First-principles data

clean (110) facet of W, reaction Mo(cht)(CO)3 → Mo(cht)(CO)2* + CO* (Mo(cht)(CO)3 = tricarbonyl(cycloheptatriene)molybdenum) at a full inhibitor layer of ethanol (bound by EtOH → C2H5O* + ½ H2; 6.7 per nm²), less one molecule per cell,, in-plane cell area 1.48 nm²; r2SCAN+rVV10 (remark: not checked against measurements; a higher saddle may lie on the way; a spectator ligand has slipped on or left its metal; from a constrained structure, not a true saddle; the reference layer relaxed to a lower form); transition-state level, with the zero of energy at the separated reactants: 1.60 eV; activation barrier from the adsorbed state: 2.14 eV; change in transition-state energy due to the inhibitor (inhibited − uninhibited, most favorable site on each): 7.68 eV